PBE run on YNi2B2C (yttrium nickel borocarbide) (space group I4/mmm), (100) face, 5.3-Å-thick slab finished: work function = 4.05 eV
LAK run on PbHg2SeTe2 (space group Cm) (remark: doubtful) finished: hole mass (harmonic mean over directions) = 0.535 m_e